First-principles data

CaIr2SiSn (I4mm) by PBEsol (remark: without LO-TO splitting) => top zone-centre optical mode 390 1/cm
K2Na2SiO4 (C2/m) by PBEsol => mean atomic volume 14 Å³/atom
FeRbF6 (R-3m, rhombohedral) by r²SCAN+SOC => magnetization M 0.4 μB per atom
InPd3 (Pm-3m, cubic), ε_biax = +0.75% in the (111) plane by HSE06 (remark: without LO-TO splitting) => top zone-centre optical mode 191 1/cm
Be2Ge2P3Sb (C2) by mBEEF => average electron effective mass 0.38 m0
Zn2Cd2MgSe5 (Imm2, orthorhombic), in the unit cell of MgCd2Zn2S5 by PBEsol => minimum optical phonon frequency ω_min at the Γ point (imaginary modes negative) -31.99 1/cm, ε∞ (isotropic average) 6.779, polarization-averaged long-wavelength refractive index 2.604
3C-SiC (F-43m), +1% biaxial strain in the (111) plane, other dimensions held by EDIP (force field) => minimum optical phonon frequency ω_min at the Γ point (imaginary modes negative) 1080 1/cm
CoAgCu3 (R3m) by PBEsol => transverse acoustic velocity vT in polycrystalline form 2.508 km s⁻¹, Debye temperature derived from elastic moduli 362.4 K
Sc3SbTe2 (Immm) by PET-OMAD-S (machine-learned potential) => E_form -1.2 eV/atom
AlGa3PAs3 (Amm2, orthorhombic), ε_biax = +1.5% in the (001) plane by PBEsol (remark: without LO-TO splitting) => top zone-centre optical mode 365 1/cm
TiAg (P4/mmm) by HSE06 => N(E) within ~0.4 eV of EF 0.937 states/eV per atom, frequency of the highest optical mode at Γ in the computed cell 273.2 1/cm
LiAuK2S2 (C2/m, monoclinic) by PBEsol => average electron effective mass 0.60 m0
GaNiCr4S8 (F-43m, cubic) by PBEsol => mean atomic volume 16 Å³/atom
TiSiC2 (R3m) by r²SCAN-L => calculated smallest direct gap 1.498 eV
Al4InSb4As (R3m, rhombohedral) by HSE06 => E_form -0.3 eV/atom
CdCuAgSiSe4 (I-4, tetragonal) by r²SCAN => average electron effective mass 0.10 m0
PtCoSe4 (P2/m, monoclinic), uniaxial strain ∥ [010]: +3%, transverse dimensions constant by rVV10 (remark: without LO-TO splitting) => top zone-centre optical mode 249 1/cm
HfSnSe4 (P-3m1), 1 + 1 superlattice by PET-MAD-S 1.6+D3(BJ) (machine-learned potential) => mean atomic volume 26 Å³/atom
Mn2ZrO6 (P-31m, trigonal) by r²SCAN+rVV10 (remark: not the ground state) => harmonic average of the effective mass of holes over crystal directions 1.593 m0, largest local magnetic moment (spin contribution) 2.602 Bohr magnetons
Be2Na2AsP (C2/m, monoclinic) by PBEsol (remark: doubtful) => ε∞ (isotropic average) 7.928, polarization-averaged long-wavelength refractive index 2.816
ZnAg2SiSSe3 (Cm, monoclinic) by r²SCAN+SOC (remark: doubtful: it includes the strain energy of another functional's geometry) => E_form -0.5 eV/atom
AlMo (Cmmm, orthorhombic) by WC+SOC => N(E) within ~0.2 eV of EF 0.581 states/eV per atom, average Fermi velocity 6.489 10⁵ m/s
TlAgCsFrCl6 (F-43m, cubic) by PBEsol => aggregate compressional wave velocity VP 3.089 km s⁻¹, transverse acoustic velocity vT in polycrystalline form 1.505 km s⁻¹, Debye temperature derived from elastic moduli 164.2 K
ZrZnIn2 (P4/mmm) by optB88-vdW => N(E) within ~0.2 eV of EF 0.302 states/eV per atom, average Fermi velocity 7.660 10⁵ m/s
Sn2In7 (P-31m, trigonal) by HSE06 (remark: doubtful) => N(E) within ~0.2 eV of EF 0.412 states/eV per atom
sodium ozonide (NaO3) (Imm2, orthorhombic) by PBEsol => minimum optical phonon frequency ω_min at the Γ point (imaginary modes negative) 162.8 1/cm
Lu2O2Te (P-3m1, trigonal), ε_biax = -0.5% in the (10-10) plane by r²SCAN => calculated electronic band gap 0.7 eV
Zn3Si (Cmmm) by r²SCAN+SOC => N(E) within ~0.2 eV of EF 0.264 states/eV per atom, average Fermi velocity 13.94 10⁵ m/s
Al2SrH2 (P-3m1, trigonal) by PBEsol => calculated electronic band gap 0.0 eV
chalcopyrite zinc silicon diarsenide (I-42d, tetragonal) by WC (remark: doubtful: it includes the strain energy of another functional's geometry) => E_form -0.2 eV/atom [observed: formation enthalpy = -92.9 kJ/mol]
TiAgNaRb2Se4 (C222, orthorhombic) by rVV10 => E_form -1.1 eV/atom
TlNaCdO2 (C2/m) by r²SCAN => minimum optical phonon frequency ω_min at the Γ point (imaginary modes negative) 33.65 1/cm